DFT (r2SCAN) predicts that monoclinic Ti₂Pd₅ (001) (C2/c, monoclinic) (3.5 Å film) has an electron work function of 3.92 eV.